First-principles data

| Formula | Symmetry | System | Functional | Remark | Result |
|---|---|---|---|---|---|
| orthorhombic intermetallic CoCu₆Al | Pmmm | - | HSEsol | - | density of states within about 0.4 eV of the Fermi level 0.261 states/eV per atom; largest spin moment on one atom 2.021 μB |
| SnSi3C2Ge2 | Pm | neutral Si vacancy (site 6 of 6), 32-atom cell, from the pure elements | r²SCAN | - | formation energy 2.62 eV |
| monoclinic gold gallium telluride AuGa₅Te₈ | C2 | Sb-on-Te substitution (site 2 of 4), sublattice concentration 1/16 | PBEsol | - | substitution energy 0.84 eV |
| orthorhombic tungsten boride W₂B₃ | Imm2 | (0 1 0) face, 12.3 Å thick film | HSE06 | - | density of states within about 0.2 eV of the Fermi level 0.273 states/eV per atom |
| Mo2SSeTe2 | Cm | sheet, 2 layers | rVV10 | doubtful | ionization energy 5.15 eV |
| AgHg2I5 | P1 | neutral Ag vacancy, 32-atom cell | r²SCAN | - | calculated widest gap near the Fermi level 1.725 eV; calculated gap between filled and empty levels 0.000 eV |
| tetragonal CsO₄Br | I4₁/amd | (0 0 1) face, 11.1 Å thick film | HSE12s | - | calculated band gap 6.36 eV |
| monoclinic RbH₄VO₂F₄ | C2/c | neutral H-site vacancy (site 2 of 2), 24-atom simulation cell, with respect to the elemental phases | HSE06 | doubtful: it includes the strain energy of another functional's geometry | formation energy 1.64 eV |
| orthorhombic yttrium cobalt aluminum carbide YCo₂AlC | Cmcm | (1 0 0) face, 7.6 Å thick film | LDA | doubtful: it includes the strain energy of another functional's geometry | surface energy 2.41 J/m2 |
| hexagonal intermetallic Ca₂LaGa₆ | P6/mmm | (10-10) face, 12.7 Å thick film | PBEsol | - | work function 4.12 eV |
| monoclinic barium copper cadmium sulfide Ba₂Cu₂Cd₂S₅ | C2/m | (1 0 0) face, 13.2 Å thick film | r²SCAN | - | electron affinity 2.25 eV |
| Y2Ni2Sn | P2/m | - | r²SCAN | - | density of states within about 0.4 eV of the Fermi level 0.652 states/eV per atom |
| triclinic ordered ReS₀.₅Se₀.₅Te | P-1 | - | rVV10 | doubtful | mean electron effective mass 1.39 m_e |
| orthorhombic ordered AlP₀.₂₅As₀.₂₅Sb₀.₅ | Amm2 | - | r²SCAN | - | mean electron effective mass 0.22 m_e |
| orthorhombic intermetallic MnFe₂Pt₄Ni₄ | Immm | - | r²SCAN | - | density 13.67 g/cm³; mean distance to the nearest neighbour 2.551 Å; lattice constant a 2.723 Å; lattice constant b 3.522 Å; lattice constant c 29.94 Å; mean distance from Fe to its 12 nearest neighbours 2.624 Å |
| wurtzite-derived BeSiN₂ | - | (1 0 0) face, 10.0 Å thick film | HSE06 | - | mean distance to the nearest neighbour 1.676 Å; distance between the film's outermost nuclei 8.204 Å; shortest distance between two atoms 1.558 Å |
| monoclinic Li₈TeSe₃O₁₆ | P2 | neutral Li-site vacancy (site 3 of 5), supercell of 28 atoms | LDA | doubtful: the cell, or its vacuum, may be too small for this result | largest spin moment on one atom 0.303 μB |
| hexagonal intermetallic MoPt₃Pd₃ | P6₃/m | - | optB88-vdW | - | density of states within about 0.4 eV of the Fermi level 0.909 states/eV per atom |
| monoclinic InGa₂As₂Sb | Cm | (0 1 0) face, 4.2 Å thick film | optPBE-vdW | - | calculated band gap 1.30 eV |
| tetragonal yttrium scandium telluride Y₂ScTe₂ | P4/mbm | (1 0 0) face, 12.0 Å thick film | PBEsol | - | work function 3.49 eV |
| orthorhombic SnSi₃CGe₃ | Pmm2 | Al-on-Si substitution (next to 2 C), dopant: Al, 16.7% | HSE06 | - | density of states within about 0.4 eV of the Fermi level 0.106 states/eV per atom |
| rhombohedral Cd₄Zn₃SeTe₆ | R3m | neutral Te antisite on the Cd site (site 1 of 4), supercell of 42 atoms | LDA | - | calculated gap between filled and empty levels 0.115 eV |
| Cu3InSe4 | I-42m | (100) surface, 5.6 Å film | r²SCAN | - | electron affinity 4.30 eV |
| rhombohedral intermetallic BaZnAl₂ | R-3m | (11-20) face, 8.6 Å thick film | TM | doubtful: it includes the strain energy of another functional's geometry | surface energy 0.81 J/m2 |
| monoclinic ordered Mg₀.₅Cd₀.₅Se₀.₂₅Te₀.₇₅ | Pm | - | DD-PBE0 | - | calculated band gap 2.22 eV |
| triclinic rubidium bromide RbBr₄ | P1 | Ba-on-Rb substitution (9-fold site), sublattice concentration 1/6 | B1WC | - | calculated gap between filled and empty levels 1.147 eV; net spin moment of the cell 1 μB; largest spin moment on one atom 0.240 μB |
| tetragonal intermetallic RuNi₂Cu | P4/mmm | (1 1 0) face, 7.3 Å thick film | r²SCAN | doubtful | density of states within about 0.2 eV of the Fermi level 1.292 states/eV per atom |
| trigonal Nb₄WC₂N₃ | P3m1 | - | HSE06 | - | bulk modulus 335 GPa |
| monoclinic magnesium gallium arsenide MgGaAs | C2 | (1 0 0) face, 11.1 Å thick film | r²SCAN | - | electron affinity 4.22 eV |
| tetragonal ThZrN₂I₂ | P4mm | - | rev-vdW-DF2 | - | volume 24.0 Å³/atom |
| monoclinic tantalum vanadium boride TaV₃B₄ | Cm | - | r²SCAN | - | volume 9.6 Å³/atom |
| monoclinic ScAuOSe | P2₁ | Cd-on-Au substitution (6-fold site), sublattice concentration 1/8 | PBEsol | doubtful | substitution energy -0.55 eV |